DFT results

Sr3Mg4Au4 (Immm), neutral Sr vacancy (14-fold site), 33-atom cell; r²SCAN; avg. 1NN radial relaxation around the defect (+ outward, − inward): 0.002 Å; displacement d_max of the most displaced host atom: 0.120 Å
ZrCa6Se8 (Fm-3m, cubic), neutral hydrogen in an interstitial position (H_{i}), 30-atom supercell, elemental reference states; r2SCAN+D3(BJ) (remark: doubtful: it includes the strain energy of another functional's geometry); E_form: 1.84 eV
M'-yttrium tantalate, strontium substituting for yttrium (SrY), 1-in-4 replacement; r2SCAN+D3(BJ)-ATM; total spin magnetic moment of the cell: 0.951 μ_B; max. atomic spin moment m_s: 0.089 μ_B
AgTi2 (I4/mmm, tetragonal), calcium substituting for titanium (CaTi), 1-in-18 replacement; r²SCAN; a-axis lattice constant: 2.964 Å; lattice parameter c: 11.98 Å; doped-site bond distance d_avg, averaged over the 12 nearest neighbours: 2.984 Å; atomic volume change ΔΩ/Ω_0: 2.710 %
CrGe2 (Pnma, orthorhombic); GGA-PBEsol; volume: 14.0 Å3/atom
PdTeSe (P21/m, monoclinic), neutral interstitial selenium (Se_{i}), supercell of 48 atoms; MS1; electronic density of states near the Fermi level (within about 0.4 eV): 0.454 states/eV per atom
SnMg2SrSi (I4mm, tetragonal); r²SCAN; electronic density of states near the Fermi level (within about 0.4 eV): 0.300 states/eV per atom
W3NbS7Se (P3m1, trigonal), neutral interstitial sulfur (S_{i}), supercell of 36 atoms; GFN1-xTB (tight binding) (remark: doubtful: the cells may differ in a second way, such as a distortion that only some of them made, so their differences needn't come from the stated change); electronic density of states near the Fermi level (within about 0.4 eV): 0.388 states/eV per atom
Sb2SeTe2 (P-1, triclinic), iodine substituting for selenium (ISe) (6-fold site), 1-in-6 replacement; rVV10; energy of substitution: 0.09 eV
GaNiRuV(100) surface (I-4m2, tetragonal), 5.7 Å thick layer; LDA (remark: doubtful: it includes the strain energy of another functional's geometry); surface energy: 2.78 J/m2
CaWO4 (calcium tungstate) (I41/amd, tetragonal), vanadium substituting for tungsten, 1-in-6 replacement; r²SCAN; total spin magnetic moment of the cell: 1 μ_B; max. atomic spin moment m_s: 0.240 μ_B
Ni2Co2Ce3LaN2 (Fmmm, orthorhombic); SevenNet-l3i5 (machine-learned potential); transverse acoustic velocity v_T in polycrystalline form: 1.982 km/s; elastic-constant Debye temperature T_D: 254.8 K
Ca2CuO2Cl2 (calcium copper oxychloride) (I4/mmm, tetragonal), (100) surface, 3.8 Å thick layer; HSE (remark: doubtful); work function Φ: 5.32 eV
Ga4NiPd2Ca(10-10) surface (R-3m, rhombohedral), 4.8 Å thick layer; r²SCAN; work function Φ: 4.09 eV
Mo3Zr2Si4(010) surface (P21/c, monoclinic), 10.1 Å thick layer; GGA-PBEsol; electronic density of states near the Fermi level (within about 0.2 eV): 0.600 states/eV per atom
MgSnO3 (R3c); rigid-ion Morse (force field); volume: 11.2 Å3/atom
AlGa2In3As6 (P2, monoclinic), cadmium substituting for indium (CdIn) (site 2 of 2), 1-in-6 replacement; GGA-PBEsol; energy of substitution: 0.78 eV
Ga2RuV5 (P-4m2, tetragonal), neutral gallium-on-vanadium antisite defect (Ga_{V}) (site 1 of 2), supercell of 32 atoms; r²SCAN; electronic density of states near the Fermi level (within about 0.4 eV): 0.803 states/eV per atom
Pt6Co6WMoTi2 (I-42m, tetragonal); PBEsol+DMFT; long-time d-shell moment in the paramagnet (maximum over sites): 1.019 μ_B; instantaneous d-shell moment (maximum over sites): 1.790 μ_B; mass enhancement factor: 1.961
Rh2CoFeAs4 (Cc, monoclinic); r²SCAN; average nearest-neighbor distance around Co (CN = 10): 2.632 Å; average nearest-neighbor distance around Fe (CN = 10): 2.627 Å
BiHfSr2O6 (P21/c, monoclinic); HSE (remark: doubtful: it includes the strain energy of another functional's geometry); E_form: -2.54 eV atom⁻¹
Sc2RhGa8 (Cmmm); HISS; electronic density of states near the Fermi level (within about 0.4 eV): 0.252 states/eV per atom
Sn5Ag(100) surface (Cmmm, orthorhombic), 5.0 Å thick layer; GGA-PBEsol; electronic density of states near the Fermi level (within about 0.2 eV): 0.395 states/eV per atom
Ag4Ti (Immm, orthorhombic); EAM (force field); VRH shear modulus G: 30.20 GPa; E_Hill: 82.35 GPa; VRH Poisson's ratio: 0.363; polycrystalline P-wave velocity: 3.913 km/s; transverse acoustic velocity v_T in polycrystalline form: 1.813 km/s; elastic-constant Debye temperature T_D: 234.9 K
NiPt3AgFe5 (Pmm2, orthorhombic); HSE (remark: doubtful: it includes the strain energy of another functional's geometry); E_form: -0.28 eV atom⁻¹
Cd2Pb2SSe3 (P1, triclinic), neutral cadmium monovacancy (VCd) (next to 2 S and 2 Se), supercell of 32 atoms; r2SCAN0; calculated largest energy gap near the Fermi level: 1.944 eV; calculated gap between the highest occupied and lowest unoccupied levels: 1.944 eV
W6NbTa5(001) surface (Immm, orthorhombic), 20.4 Å thick layer; GGA-PBEsol; surface energy: 3.16 J/m2
AgPd3Ca2As4 (P-4m2, tetragonal), neutral arsenic-on-silver antisite defect (AsAg), 40-atom supercell, elemental reference states; r2SCAN+D3(BJ)-ATM+SOC (remark: doubtful: it includes the strain energy of another functional's geometry); E_form: 0.88 eV
V3Ti (P4/nmm, tetragonal); PET-MAD-S 1.6 (machine-learned potential); volume: 14.4 Å3/atom
Ir4Ru(100) surface (I4/m, tetragonal), 12.1 Å thick layer; r²SCAN; electronic density of states near the Fermi level (within about 0.2 eV): 1.087 states/eV per atom
Pd7Rh2 (P-31m, trigonal), neutral rhodium monovacancy (VRh), supercell of 27 atoms; HSE; electronic density of states near the Fermi level (within about 0.4 eV): 1.180 states/eV per atom
Zn2AuNi3 (P4/mmm, tetragonal); r²SCAN; volume: 12.4 Å3/atom